First-principles data

When Sc on Li's site in ferroelectric LiNbO3 (space group R3c) is calculated with HSE, the no-phonon line energy for hole trapping by the defect in charge state +1 is 4.52 eV, the structural relaxation energy after a defect of charge +1 captures a hole is 0.54 eV, the average phonon energy for hole capture in charge state +1 is 78 meV, the lower bound on the HR factor for hole capture at charge +1 is 6.9, the classical activation barrier to radiationless hole capture at a centre of charge +1 is 7.38 eV and the PL band maximum ħω_max for radiative capture of a VBM hole in charge state +1 is 3.98 eV. We ran r2SCAN ΔSCF on r2SCAN+rVV10 geometries on a Si atom (bonded to 2 F and H, and to 3 Ru of the surface) of intact adsorbed SiF2 on Ru(0001) slab with H adatoms in threefold fcc sites at full monolayer coverage (at a coverage of 0.99/nm²) (remark: its lab check passed, but had no case like this; a bond of the surface opens) and found that its Si 2p3/2 BE (vs. E_F, one-point calibration to experiment) is 101.19 eV. We ran HSE on N-doped amorphous Ga-Zn-O (one N_O, Ga:Zn = 2:1) (O site originally coordinated by two Ga at 1.82 and 1.95 Å and one Zn at 1.98 Å) (remark: a learned potential made the glass; not checked against measurements, and a related check on crystals missed; a single hole may be bound too weakly; one site in one model) and found that its charge-state transition level (+1/0) under the CBM is 0.96 eV, its charge-state transition level (0/-1) under the CBM is 0.78 eV, its charge-state transition level (+1/0) referenced to the VBM is 2.20 eV and its charge-state transition level (0/-1) referenced to the VBM is 2.38 eV. When the reaction Al* + 3 HCl(g) + en(g) → Al vacancy holding 3 H + AlCl3(en)(g) (en = ethylenediamine) at a top Al atom (originally bonded to 3 O) on bare α-Al2O3(0001) (1.37 nm² cell) is calculated with r2SCAN+rVV10 (remark: not checked against measurements), the overall energy of reaction per atom etched is -3.45 eV. We ran r2SCAN+rVV10 on the reaction In(CH3)2* → InCH3* + CH3(g) (desorption of a radical) at a surface P atom on otherwise unpassivated InP(110) surface (in-plane supercell area 1.47 nm²) (remark: not checked against measurements; includes a rearrangement of the surface) and found that its ΔE_des is 2.20 eV. When an S atom (in SH; bonded to H, and to Ti of the surface; accepting an H bond from O) of the adsorbed product of the step OH* + H2S → SH* + H2O on hydroxylated anatase TiO2(001), with 4.7 terminal OH per nm² (coverage 0.78 per nm²) is calculated with r2SCAN ΔSCF on r2SCAN+rVV10 geometries (remark: not checked against measurements; the real surface's full reconstruction is left out; the product may have lower forms), the shift in S 2p3/2 core ionisation energy relative to sulfur attached to 2 H in H₂S gas is -2.77 eV, the S 2p3/2 BE shift, initial-state part (reference: S bonded to 2 H in gas-phase H₂S) is -0.12 eV and the S 2p3/2 BE shift due to final-state effects, referenced to S with 2 bonded H neighbors in H₂S vapor is -2.65 eV. When CH₃CH₂CH₃ on the Al/Cu-terminated η2-CuAl(001) surface, with a the longest and b the shortest cell axis is calculated with rev-vdW-DF2 (remark: this method missed its lab check on binding energies), the Gibbs free energy change on adsorption (harmonic) at 200 °C and 10 Pa is 0.75 eV, the Gibbs free energy change on adsorption (harmonic) at 300 °C and 10 Pa is 0.96 eV and the Gibbs free energy change on adsorption (harmonic) at 400 °C and 10 Pa is 1.17 eV. We ran DD-RSH-CAM on interstitial Pt in α-Ga2O3 (space group R-3c) (remark: a lower state may be missing; spin-orbit coupling matters here, and is left out; less sure for a partly filled d or f shell; a charge may not be stable; the host's gap may be too wide; this method missed its lab check) and found that its charge-state transition level (+3/+2) referenced to the VBM is 3.50 eV and its charge-state transition level (+3/+2) under the CBM is 2.39 eV.